Computed values

a-InGaZnO<sub>4</sub>, Ga atom (bonded to 5 O; 3.16 Å from the defect) at interstitial H (charge -1; as H on metal; nearest metals Ga at 1.9 Å, In at 1.9 Å, Ga at 3.2 Å, Ga at 3.2 Å and Ga at 3.4 Å) by r²SCAN (remark: not checked against measurements; a learned potential made the glass; usually not the lowest form at this charge; includes a lasting rearrangement of the glass; without the cell's charged background, about 0.2 eV higher per unit of positive charge; with the core hole its sign may differ) → Ga 1s binding energy shift in the initial-state approximation, relative to the Ga mean in the pristine film 0.40 eV, initial-state Ga 1s core-level binding energy shift relative to the same atom in the defect-free structure -0.09 eV